Simulation summary

r²SCAN predicts that Heusler FeCo2Ge (Fm-3m) has a density of states within about 0.4 eV of the Fermi energy of 0.232 states/eV per atom, a G$_{VRH}$ of 102.4 GPa, an aggregate Young's modulus Y (VRH) of 264.4 GPa, an elastic tensor component C$_{11}$ of 300.5 GPa, an elastic tensor component C$_{12}$ of 166.4 GPa and an elastic tensor component C$_{44}$ of 136.0 GPa.
HSE predicts that Mg$_2$Cd$_2$SSe$_3$ (Cm, no. 8) has a mean nearest-neighbour (NN) distance of cadmium for a coordination number of 4 of 2.626 Å.
MVS gives an atomically thin sheet of Ni$_2$AsSe$_2$ (parallel-stacked bilayer, Se on top of As) a vacuum work function of 5.68 eV.
HSE gives Na$_2$SrS$_2$ (P$\bar{3}$m1, no. 164) a formation energy per atom of -1.60 eV per atom.
r²SCAN predicts that Hf$_3$Sn (Pm$\bar{3}$n, no. 223) has a lattice constant a of 5.569 Å, a theoretical density of 12.58 g cm⁻³, an average nearest-neighbor distance ⟨d$_{NN}$⟩ of 2.867 Å and a mean nearest-neighbour (NN) distance of hafnium for a coordination number of 14 of 3.236 Å.
rVV10 predicts that an atomically thin sheet of Te$_2$Se (two monolayers stacked with a 180° twist, tellurium above selenium) has an adhesion energy between the two layers of 0.278 J/m².
r²SCAN predicts that CoPd2InSb (P-6m2) (remark: doubtful) has a magnetization M of 0.17 μB/atom.
GGA-PBEsol gives BaSrCd$_2$Bi$_2$H$_2$ (P4mm, no. 99) (superlattice with 1/1 periodicity) a reflectance at 589 nm of 47.39 %, a n(589 nm) of 4.628, a n(193 nm) of 0.814 and an imaginary part of the refractive index at 193 nm of 1.655.
HSE12s predicts that CeIrSi (I4$_1$md, no. 109) has a calculated bandgap energy of 0.00 eV.
TM gives an atomically thin sheet of Ti$_2$PSe$_2$ (parallel-stacked bilayer, Se on top of Ti) a vacuum work function of 5.33 eV.
optB86b-vdW+SOC predicts that VSnO4 (Cmmm) (1 + 1 superlattice) has a maximum spin magnetic moment on a single atom of 0.994 μB and a max. abs. orbital moment on a single atom of 0.031 μB.
PET-MAD-S 1.6 (machine-learned potential) gives BSiGeAs (P$\bar{4}$, no. 81) (superlattice with 2/2 periodicity) a bulk modulus B$_0$ of 99 GPa.
GGA-PBEsol predicts that NbMo$_2$ (P$\bar{3}$m1, no. 164) has a bulk modulus B$_0$ of 248 GPa.
MS-B86bl predicts that LN-type ZnSnO$_3$ (remark: doubtful: it includes the strain energy of another functional's geometry) has a formation energy per atom of -1.39 eV per atom.
TM gives CrMoB (P4/nbm, no. 125) (superlattice with 2/2 periodicity) a calculated bandgap energy of 0.00 eV.
PBEsol+DMFT gives Mo$_2$AlN (P$\bar{6}$m2, no. 187) a long-time d-shell moment in the paramagnet (maximum over sites) of 0.121 μB, a largest instantaneous d-shell magnetic moment of 1.744 μB and a quasiparticle mass enhancement factor m*/m$_b$ of 1.144.